First-principles data

## Cs2SrF4 [I4/mmm], -1% biaxial strain in the (001) plane
PET-OMAD-S+D3(BJ) (machine-learned potential) results
remark: without LO-TO splitting
top zone-centre optical mode: 414 cm⁻¹